Computed values

At the r²SCAN level, a Ga atom (bonded to 4 O; 3.50 Å from the defect) at an O vacancy (charge 0; the missing O was bonded to 1 In and 2 Ga; nearest metals Ga at 1.7 Å, In at 1.9 Å, Ga at 2.4 Å, In at 3.3 Å and Ga at 3.4 Å) in InGaZnO4 (amorphous, quench rate = 3 K/ps) (remark: such values missed their lab check; a learned potential made the glass) shows a quadrupole coupling C_Q of ⁷¹Ga of 16.1 MHz and a field-gradient asymmetry η of 0.16. At the LAK on r2SCAN geometries level, a Ga atom (bonded to 4 O; 2.98 Å from the defect) at an O vacancy holding two H (charge 0; as two H on metals; the missing O was bonded to 1 In and 3 Zn; nearest metals Zn at 1.8 Å, In at 2.1 Å, Zn at 2.1 Å, Zn at 2.6 Å and Zn at 3.5 Å) in a-InGaZnO (In:Ga:Zn = 1:1:2) (remark: such values missed their lab check; a learned potential made the glass) shows a quadrupole coupling C_Q of ⁷¹Ga of 33.6 MHz. According to LAK on r2SCAN geometries, a Ga atom (neighbours O at 1.81, 1.83 and 1.92 Å; H at 1.58 Å; nearest metal Zn at 2.78 Å; 1.58 Å from the defect) at an O vacancy holding two H (charge +2; as one H on metal and a hydroxyl; the missing O was bonded to 1 In, 2 Ga and 1 Zn; nearest metals Ga at 1.7 Å, Ga at 2.2 Å, In at 2.4 Å, Zn at 2.5 Å and Zn at 3.6 Å) in a-InGaZnO (In:Ga:Zn = 1:2:1) (remark: such values missed their lab check; a learned potential made the glass) has a quadrupole coupling C_Q of ⁷¹Ga of 23.4 MHz and a field-gradient asymmetry η of 0.45. At the r²SCAN level, a Ga atom (bonded to 4 O; 2.65 Å from the defect) at interstitial H (charge +1; as a hydroxyl; nearest metals Ga at 2.4 Å, Ga at 2.5 Å, Ga at 2.6 Å, Ga at 2.6 Å and Ga at 2.7 Å) in glassy Ga2O3 (remark: such values missed their lab check; a learned potential made the glass) shows a quadrupole coupling C_Q of ⁷¹Ga of 37.8 MHz and a field-gradient asymmetry η of 0.11.